Calculated properties

DFT-r2SCAN run on tetragonal Ti4RhBi2 (space group I4/mcm, no. 140) finished: number of electrons in occupied 3d states per Ti atom = 2.9, E_F-referenced center of mass of the occupied Ti 3d partial DOS = -1.65 eV, number of electrons in occupied 4d states per Rh atom = 8.2, E_F-referenced center of mass of the occupied Rh 4d partial DOS = -3.61 eV, number of electrons in occupied 6s states per Bi atom = 1.7, E_F-referenced center of mass of the occupied Bi 6s partial DOS = -11.37 eV